Computed values

With r²SCAN+rVV10, we obtain for the tetragonal HfO₂(101)/1L MoTe₂ interface (remark: an idealized interface; this method failed its lab check) an inverse interfacial capacitance density in the optical limit of 5.1 m²/F and an additional equivalent oxide thickness (EOT) with clamped ions of 1.8 angstrom.
Calculations on the ScAlN₂(100) [wurtzite (11-20)]/4H SiC(101̄0) interface with r²SCAN+rVV10 yield a work of separation (WoS) of 2.58 J m-2, a shortest interatomic distance across the interface of 1.56 angstrom and an interface dipole of -0.44 eV.
Calculations on the NbB₂(112̄0)/TiP₂S₆(110) interface with r²SCAN+rVV10 (remark: this method failed a lab check: work of separation) yield a work of separation (WoS) of 1.37 J m-2.
With r²SCAN+rVV10 with HSE06 band edges, we obtain for InGaP₂(112) [zincblende (110)] grown on InI(111) a valence-band offset (InGaP₂ minus InI) of -0.34 eV and a conduction-band offset (InGaP₂ minus InI) of 0.03 eV.
Calculations on the AuIn₂(111)–1L antimonene interface with r²SCAN+rVV10 with HSE06 band edges (remark: this method failed a lab check: a barrier's change between two contacts, against spectra) yield a ΦBn of 0.702 eV and a ΦBp of 0.767 eV.
With r²SCAN+rVV10, we obtain for the V₂B₃(111)/PdHg(110) interface a work of separation (WoS) of 2.36 J m-2, a shortest interatomic distance across the interface of 2.08 angstrom and a work function of V₂B₃ minus that of PdHg of 0.34 eV.
With r²SCAN, we obtain for O-doped Al at 850 K a free energy of grain boundary segregation of -0.304 eV, a segregation energy at the most favorable site of -0.207 eV and a volume change per solute atom of 9.611 Å³.
With r²SCAN+rVV10 with HSE06 band edges, we obtain for Pb₂O₃(100) grown on SrTa₂O₆(100) a valence-band offset (Pb₂O₃ minus SrTa₂O₆) of 1.93 eV and a conduction-band offset (Pb₂O₃ minus SrTa₂O₆) of -0.88 eV.
With r²SCAN with hybrid band edges, we obtain for amorphous Sc0.6B0.4O1.5 on 4H-SiC (remark: a learned potential made the glass; this method failed a lab check: barrier for electrons) a conduction band offset (CBO, Sc₀.₆B₀.₄O₁.₅ minus 4H-SiC) of 1.284 eV.
With a dielectric-dependent hybrid with spin–orbit coupling, we obtain for the junction between β-Ga₁.₇₅In₀.₂₅O₃ and β-AlGaO₃, (2̄01) orientation, at the in-plane lattice constant of β-Ga₂O₃ a conduction-band offset (β-AlGaO3 minus β-Ga1.75In0.25O3) of 0.885 eV, a computed Eg(β-Ga1.75In0.25O3) of 4.871 eV and a computed Eg(β-AlGaO₃) of 6.054 eV.
With r²SCAN+rVV10 with HSE06 band edges, we obtain for P4/nmm Ta2Se(001) on P63/mmc CaIn2P2(0001) (remark: this method failed a lab check: a barrier's change between two metals on one substrate) a ΦBn of 0.99 eV and a ΦBp of 0.15 eV.
Calculations on P-3m1 MgAl2C2(10-11) on Ibam Ba2ZnAs2(010) with r²SCAN+rVV10 yield a work of separation (WoS) of 0.71 J m-2, a shortest interatomic distance across the interface of 2.58 angstrom and an interface dipole of 1.29 eV.